Computed values

With rev-vdW-DF2, we obtain for the WMoGe2Si2 (1 1 0) surface (space group P4/mmm) (9.2 Å thick film) (remark: doubtful: it includes the strain energy of another functional's geometry) a surface formation energy of 2.16 J/m^2.